{"compound": "initially clean W(110) with 4.7 O atoms added per nm²", "system": "recoil ejection of W from the surface, θ = 0° kick along the outward normal to W, 12.58 eV, anchored by 10 W-W and 2 W-O bonds, 1.15 Å below the highest atom, 0.85 nm² cell, 0 K, single trajectory", "method": "r2SCAN molecular dynamics", "atomic-sphere magnetic moment of the W at t = 15.43 fs [Bohr magnetons]": 0.00, "atomic-sphere magnetic moment of the W at t = 32.27 fs [Bohr magnetons]": 1.11, "atomic-sphere magnetic moment of the W at t = 47.24 fs [Bohr magnetons]": 2.22, "atomic-sphere magnetic moment of the W at t = 68.24 fs [Bohr magnetons]": 2.84, "atomic-sphere magnetic moment of the W at t = 89.24 fs [Bohr magnetons]": 3.31, "atomic-sphere magnetic moment of the W at t = 116.24 fs [Bohr magnetons]": 3.80}